Compound	Method	Remark	lg K for complex formation at 25 °C
equilibrium [SnF$_2$(H$_2$O)](aq) + F⁻(aq) ⇌ [SnF$_3$]⁻(aq) + H$_2$O	ωB97M-V/SMD//B3LYP-D4 with 12 explicit outer waters plus a DLPNO-CCSD(T) correction found without them	the same calculation in ωB97M-V/SMD missed its lab check; the method's mean absolute error on like measurements is 2.3 log units	2.9
[Au(NH$_3$)(H$_2$O)]⁺(aq) + NH$_3$(aq) ⇌ [Au(NH$_3$)$_2$]⁺(aq) + H$_2$O	ωB97M-V/SMD//B3LYP-D4 with 12 explicit outer waters plus a DLPNO-CCSD(T) correction found without them	the same calculation in ωB97M-V/SMD missed its lab check; the method's mean absolute error on like measurements is 2.3 log units	12.8